Computed values

formula	space group	theory	result
As2O3	Fdd2, No. 43	r²SCAN+D4	total magnetic moment per atom 0.0 μ_B/atom
Al2MnBeO6	P-1, No. 2	r²SCAN+U	G 150 GPa; E 368 GPa
Na3P	Fm-3m, No. 225	LAK	calculated direct gap E_g^dir 1.76 eV
PbCdF6	R-3	r2SCAN	V/N 16 Å3/atom